Task: estimate the vdW-DF2 result for Sc2CF2 (space group R-3m) (remark: doubtful).
Answer: hole mass (harmonic mean over directions) 1.125 m_e

Task: estimate the PBEsol+D3(BJ) result for hexagonal LiICl2 (space group P6_3/mmc, hexagonal).
Answer: hole mass (harmonic mean over directions) 0.779 m_e

Task: estimate the DFT-PBEsol result for orthorhombic ZnMg2CdSeTe3 (space group Amm2, orthorhombic).
Answer: hole mass (harmonic mean over directions) 0.289 m_e, shear modulus (Hill average) 14.78 GPa, Young's modulus (Hill average) 39.62 GPa, Poisson's ratio (Hill average) 0.340 and longitudinal speed of sound in a polycrystal 3.604 km/s

Task: estimate the DFT-r2SCAN result for Sr2LuBiO6 (space group C2/m) (remark: doubtful).
Answer: hole mass (harmonic mean over directions) 1.271 m_e

Q: What does DFT-HSE06 give for SrPdF6 (space group Fm-3m) (remark: doubtful)?
A: The hole mass (harmonic mean over directions) is 5.591 m_e.

Q: What does DFT (LDA) give for CsRbSe (space group F-43m) (remark: doubtful)?
A: The hole mass (harmonic mean over directions) is 2.110 m_e.

Q: What does DFT-r2SCAN give for monoclinic Rb2CN2 (rubidium carbodiimide) (space group C2/m, monoclinic) (remark: doubtful)?
A: The hole mass (harmonic mean over directions) is 2.639 m_e.

Q: What does r²SCAN+D3(BJ)-ATM give for orthorhombic CdZrO3 (cadmium zirconate) (space group Pnma, orthorhombic) (remark: doubtful)?
A: The hole mass (harmonic mean over directions) is 4.505 m_e.

Q: What does MS-B86bl give for monoclinic LaNa2SbTe4 (space group P2/m, monoclinic)?
A: The hole mass (harmonic mean over directions) is 0.360 m_e.

Task: estimate the r²SCAN+D3(BJ) result for monoclinic Bi2P2Te4I3Br (space group Cm, monoclinic).
Answer: hole mass (harmonic mean over directions) 1.112 m_e, highest zone-centre vibration of the computed cell 292.3 cm⁻¹ and energy of mixing from BiPTe2I2 and BiPTe2Br2 in the Pm structure 2.778 meV/atom

Task: estimate the DFT-r2SCAN result for monoclinic ordered Zn0.5Cd0.5P2 (space group Pc, monoclinic) (remark: doubtful).
Answer: hole mass (harmonic mean over directions) 0.597 m_e

Task: estimate the DFT-r2SCAN result for tetragonal Al2SiSe (space group I-42d, tetragonal).
Answer: hole mass (harmonic mean over directions) 0.565 m_e

Task: estimate the rVV10 result for monoclinic CdSbCl (space group P2_1/m, monoclinic).
Answer: hole mass (harmonic mean over directions) 0.483 m_e, shear modulus (Hill average) 8.43 GPa, Young's modulus (Hill average) 22.14 GPa and Poisson's ratio (Hill average) 0.313

Q: What does EV93 give for rhombohedral Co2LiNaO4 (space group R-3m, rhombohedral) ((1,1) superlattice)?
A: The hole mass (harmonic mean over directions) is 3.977 m_e.

Task: estimate the SCAN+rVV10 result for Ga2AlB2P5 (space group R3m).
Answer: hole mass (harmonic mean over directions) 0.315 m_e

Q: What does DFT-HSE06 give for RbCs3KF5 (space group Cm) (remark: doubtful)?
A: The hole mass (harmonic mean over directions) is 4.654 m_e.